First-principles data

Task: estimate the PBEsol+DMFT result for Sc6Co3IrSn2 (space group I4mm).
Answer: largest lasting moment of a d shell in the paramagnet 0.318 μB, largest instantaneous moment of a d shell 1.456 μB and mass enhancement of the quasiparticles 1.304

Task: estimate the DFT-r2SCAN result for LaAs2 (space group P21/m, #11).
Answer: lowest optical phonon at the zone centre (negative if imaginary) -36.53 cm⁻¹

Q: What does DFT-HSE06 give for ordered Mg0.5Cd0.5O (space group R3m, #160) (remark: doubtful)?
A: The hole mass (harmonic mean over directions) is 0.955 m_e.

Task: estimate the DFT-PBEsol result for AlAsO4 (space group P2/c, #13).
Answer: calculated band gap 2.6 eV